Computed values

r²SCAN predicts that a Ga atom (bonded to 4 O at 1.84 to 1.88 Å) (the higher in coupling of 2 such) in non-crystalline In-Ga oxide of metal composition In:Ga = 1:5 (quenched, defect-free, sample ID 6) (remark: such values missed their lab check; a learned potential made the glass) has a ⁷¹Ga quadrupole coupling C_Q (eQV_zz/h) of 19.3 MHz and an electric field gradient asymmetry parameter of 0.44.
LAK on r2SCAN geometries predicts that a Ga atom (bonded to 4 O; 3.44 Å from the defect) at an O vacancy with one H 2.0 Å away (charge -1; as H on metal; the missing O was bonded to 1 In and 2 Ga; the metals nearest to the vacant site are Ga at 1.5 Å, In at 1.6 Å, Ga at 2.3 Å, Ga at 3.3 Å and Zn at 3.6 Å) in amorphous mixed oxide of indium, gallium and zinc in the atomic proportions 1:4:1 (remark: such values missed their lab check; a learned potential made the glass; metals trap two of the electrons, and in HSE06 such forms are almost never as stable as charge +1; the sign means little, as η is near 1) has a ⁷¹Ga quadrupole coupling C_Q (eQV_zz/h) of 4.3 MHz.
r²SCAN predicts that a Ga atom (bonded to 5 O at 1.82 to 2.21 Å) in Ga2O3 (amorphous) (quenched, defect-free, sample ID 7) (remark: such values missed their lab check; a learned potential made the glass; the sign means little, as η is near 1) has a ⁷¹Ga quadrupole coupling C_Q (eQV_zz/h) of 15.8 MHz and an electric field gradient asymmetry parameter of 0.92.
LAK on r2SCAN geometries predicts that a Ga atom (bonded to 4 O; 3.69 Å from the defect) at an O vacancy (charge +2; the missing O was bonded to 1 In and 2 Ga; nearest metals Ga at 2.1 Å, Ga at 2.2 Å, In at 2.9 Å, In at 3.3 Å and Ga at 3.4 Å) in non-crystalline In-Ga oxide of metal composition In:Ga = 1:2 (remark: such values missed their lab check; a learned potential made the glass) has a ⁷¹Ga quadrupole coupling C_Q (eQV_zz/h) of 16.0 MHz.
r²SCAN predicts that a Ga atom (bonded to 4 O; 3.33 Å from the defect) at interstitial H (charge -1; as H on metal; nearest metals Ga at 1.5 Å, Ga at 3.3 Å, Zn at 3.3 Å, Ga at 3.3 Å and Ga at 3.4 Å) in non-crystalline Ga-Zn oxide of metal composition Ga:Zn = 2:1 (remark: such values missed their lab check; a learned potential made the glass; usually not the lowest form at this charge; includes a lasting rearrangement of the glass) has a ⁷¹Ga quadrupole coupling C_Q (eQV_zz/h) of 8.0 MHz and an electric field gradient asymmetry parameter of 0.67.
HSE06 on r2SCAN geometries predicts that a Ga atom (bonded to 5 O at 1.83 to 2.05 Å) (the higher in coupling of 2 such) in non-crystalline Ga-Zn oxide of metal composition Ga:Zn = 5:1 (quenched, defect-free, sample ID 8) (remark: such values missed their lab check; a learned potential made the glass) has a ⁷¹Ga quadrupole coupling C_Q (eQV_zz/h) of -16.1 MHz.